MnO$_4$Sb [I4$_1$md]; r²SCAN+U (remark: the magnetic order is undecided); largest atomic moment: 3.40 μB; magnetisation: 0.71 T; size of the spin polarisation at Fermi level: 100 %; lead of parallel spins over the best other order: 2 meV per magnetic atom
Al$_3$Fe$_3$O$_8$ [R-3m]; GGA-PBE; largest atomic moment: 3.54 μB; magnetisation: 0.00 T; size of the spin polarisation at Fermi level: 0.0 %; lead of parallel spins over the best other order: -17 meV per magnetic atom
B$_6$CrMoRe [P3m1]; r²SCAN; largest atomic moment: 0.39 μB; magnetisation: 0.00 T; size of the spin polarisation at Fermi level: 0.0 %; lead of parallel spins over the best other order: -4 meV per magnetic atom
Co$_9$H [P-3m1]; r²SCAN; largest atomic moment: 1.98 μB; magnetisation: 0.00 T; size of the spin polarisation at Fermi level: 0.0 %; lead of parallel spins over the best other order: -10 meV per magnetic atom
Fe$_3$KO$_5$ [C2/m]; r²SCAN+U; largest atomic moment: 3.93 μB; magnetisation: 0.00 T; lead of parallel spins over the best other order: -226 meV per magnetic atom
Fe$_2$N$_4$NaV [Pmn2$_1$]; r²SCAN; largest atomic moment: 3.29 μB; magnetisation: 0.00 T; lead of parallel spins over the best other order: -440 meV per magnetic atom
AgFeCrF7 [Cc]; r²SCAN+rVV10; largest atomic moment: 3.94 μB; magnetisation: 0.00 T; lead of parallel spins over the best other order: -67 meV per magnetic atom
Br$_3$CrNa$_4$Se$_2$ [R-3m]; r²SCAN+rVV10 (remark: the magnetic order is undecided); largest atomic moment: 3.07 μB; magnetisation: 0.15 T; lead of parallel spins over the best other order: 0.0 meV per magnetic atom
CuF$_6$Zr [I4/mmm]; GGA-PBE; largest atomic moment: 0.77 μB; magnetisation: 0.00 T; lead of parallel spins over the best other order: -1 meV per magnetic atom
AgBrCr$_2$Se$_3$ [Ima2]; r²SCAN; largest atomic moment: 3.01 μB; magnetisation: 0.44 T; lead of parallel spins over the best other order: 37 meV per magnetic atom
GdRbTe$_4$ [P4/nbm]; r²SCAN; largest atomic moment: 7.07 μB; magnetisation: 0.00 T; lead of parallel spins over the best other order: -3 meV per magnetic atom
MnSe [P-3m1]; r²SCAN+rVV10; largest atomic moment: 4.19 μB; magnetisation: 0.00 T; lead of parallel spins over the best other order: -139.2 meV per magnetic atom
LiMn4AsTe3 [P2221]; r²SCAN+rVV10; largest atomic moment: 4.05 μB; magnetisation: 0.00 T; lead of parallel spins over the best other order: -378 meV per magnetic atom
GeMnZn [P4/nmm]; r²SCAN (remark: the magnetic order is undecided); largest atomic moment: 3.35 μB; magnetisation: 0.00 T; size of the spin polarisation at Fermi level: 0.0 %; lead of parallel spins over the best other order: -1.6 meV per magnetic atom
As$_3$PSc$_5$ [Cmcm]; r²SCAN; largest atomic moment: 0.17 μB; magnetisation: 0.00 T; size of the spin polarisation at Fermi level: 0.0 %; lead of parallel spins over the best other order: -7 meV per magnetic atom
Br$_3$FeK [Pnma]; r²SCAN+rVV10; largest atomic moment: 3.52 μB; magnetisation: 0.00 T; lead of parallel spins over the best other order: -3 meV per magnetic atom [observed: ordered moment 3.7 μB (for Fe, neutron diffraction)]